Calculations on a (100) slab of Ag2Mg5Ca (space group #71) (7.2 Å film) with rMS-RPBEl (remark: doubtful: it includes the strain energy of another functional's geometry) yield a surface formation energy of 0.72 J m⁻². Calculations on a (11-20) slab of ZnCd2MgS4 (space group #160) (8.0 Å film) with hybrid DFT (HSE06) yield a surface formation energy of 0.42 J m⁻². Calculations on a (010) slab of SnRhTe (space group #14) (9.9 Å film) with r2SCAN+rVV10 yield a surface formation energy of 1.30 J m⁻². With hybrid DFT (HSE06), we obtain for a (110) slab of Ta2Ti (space group #139) (13.9 Å film) (remark: doubtful: it includes the strain energy of another functional's geometry) a surface formation energy of 2.30 J m⁻². Calculations on a (010) slab of scandium sesquiselenide (Sc2Se3) (space group #11) (7.6 Å film) with DFT-PBEsol yield a surface formation energy of 0.70 J m⁻². Calculations on a (001) slab of PdSrP (space group #198) (12.7 Å film) with BLYP (remark: doubtful: it includes the strain energy of another functional's geometry) yield a surface formation energy of 0.73 J m⁻². Calculations on the (110) surface of Sb2OS2 (space group Cmc21) (11.1 Å film) with DFT (r2SCAN) (remark: doubtful: it includes the strain energy of another functional's geometry) yield a surface formation energy of 0.09 J m⁻². Calculations on a (10-10) slab of SnAu3Sc4 (space group #166) (6.9 Å film) with hybrid DFT (HSE06) (remark: doubtful: it includes the strain energy of another functional's geometry) yield a surface formation energy of 1.26 J m⁻². With AM05, we obtain for a (10-10) slab of AlGa2Pd4Ca (space group #166) (5.0 Å film) (remark: doubtful: it includes the strain energy of another functional's geometry) a surface formation energy of 1.22 J m⁻². Calculations on a (100) slab of Ga3ZnY4 (space group #44) (7.9 Å film) with DFT (r2SCAN) yield a surface formation energy of 1.25 J m⁻². Calculations on a (100) slab of iron platinum (FePt) (space group #12) (4.3 Å film) with CHGNet 0.3.0 (machine-learned potential) yield a surface formation energy of 0.78 J m⁻². With BLYP, we obtain for a (010) slab of ordered Sb2Se1.5Te1.5 (space group #71) (9.1 Å film) (remark: doubtful: it includes the strain energy of another functional's geometry) a surface formation energy of 0.03 J m⁻². Calculations on the (100) surface of CaRuAsF (space group P4/nmm) (6.0 Å film) with DFT-PBEsol yield a surface formation energy of 1.39 J m⁻². With hybrid DFT (HSE06), we obtain for a (001) slab of SnAg4Se5 (space group #87) (5.5 Å film) (remark: doubtful: it includes the strain energy of another functional's geometry) a surface formation energy of 0.20 J m⁻². Calculations on a (11-20) slab of Cu2MgBa (space group #194) (9.0 Å film) with PET-MAD-S 1.6 (machine-learned potential) yield a surface formation energy of 0.70 J m⁻². With HISS, we obtain for a (11-20) slab of Ti5Mg (space group #187) (5.8 Å film) (remark: doubtful: it includes the strain energy of another functional's geometry) a surface formation energy of 1.82 J m⁻². With vdW-DF2, we obtain for the (10-10) surface of Y2RhGa3 (space group P63/mmc) (9.4 Å film) (remark: doubtful: it includes the strain energy of another functional's geometry) a surface formation energy of 0.72 J m⁻². With DFT-PBEsol, we obtain for the (0001) surface of TaMo6 (space group R-3m) (19.1 Å film) a surface formation energy of 3.55 J m⁻². With PET-OMat-S (machine-learned potential), we obtain for the (001) surface of BeP2 (space group P41212) (8.5 Å film) a surface formation energy of 0.73 J m⁻². Calculations on a (110) slab of MoTa3Si2 (space group #42) (6.5 Å film) with DFT (LDA) (remark: doubtful: it includes the strain energy of another functional's geometry) yield a surface formation energy of 2.84 J m⁻². Calculations on a (101) slab of In4CuNi (space group #123) (7.1 Å film) with PET-OMat-S (machine-learned potential) yield a surface formation energy of 0.66 J m⁻². Calculations on a (110) slab of VZr4CN4 (space group #107) (9.0 Å film) with SevenNet-l3i5 (machine-learned potential) yield a surface formation energy of 1.06 J m⁻². Calculations on a (100) slab of Sr4SbTe2Cl (space group #139) (16.3 Å film) with PBEsol+D3(BJ) (remark: doubtful: it includes the strain energy of another functional's geometry) yield a surface formation energy of 0.61 J m⁻². Calculations on a (001) slab of GaTi (space group #141) (19.2 Å film) with DFT (r2SCAN) yield a surface formation energy of 1.48 J m⁻². With r2SCAN+SOC, we obtain for a (010) slab of PtIrGe2 (space group #11) (5.5 Å film) (remark: doubtful: it includes the strain energy of another functional's geometry) a surface formation energy of 1.60 J m⁻². With r2SCAN+rVV10, we obtain for a (010) slab of AlCs6Sb3 (space group #11) (6.4 Å film) (remark: doubtful: it includes the strain energy of another functional's geometry) a surface formation energy of 0.29 J m⁻². Calculations on a (110) slab of Sr5N2Se2 (space group #12) (9.2 Å film) with vdW-DF-cx (remark: doubtful: it includes the strain energy of another functional's geometry) yield a surface formation energy of 0.79 J m⁻². Calculations on a (010) slab of ZnPtSr (space group #62) (4.4 Å film) with SevenNet-l3i5 (machine-learned potential) yield a surface formation energy of 0.43 J m⁻². With DFT-PBEsol, we obtain for a (110) slab of Cu4Pd5W (space group #123) (3.9 Å film) a surface formation energy of 2.04 J m⁻². With r2SCAN+SOC, we obtain for the (010) surface of TaNb2 (space group Cmmm) (13.9 Å film) a surface formation energy of 2.45 J m⁻². With PET-OMat-S (machine-learned potential), we obtain for a (001) slab of Ni6CoHf2 (space group #12) (5.9 Å film) a surface formation energy of 2.20 J m⁻². Calculations on a (110) slab of Ir2HfSc (space group #123) (6.6 Å film) with DFT (r2SCAN) yield a surface formation energy of 1.99 J m⁻².